the gas-phase dissociation AlFI⁻ → AlI⁻ + F; ωB97M-V//ωB97X-D3(BJ) (remark: not checked against measurements); dissociation energy at 0 K: 6.71 eV
gas-phase dissociation SnMe3(dmp)⁺ (rearranged) → SnMe2(dmp) + CH3⁺, dmp: 3-dimethylaminopropyl; ωB97M-V//ωB97X-D3(BJ) (remark: not checked against measurements); dissociation energy at 0 K: 5.56 eV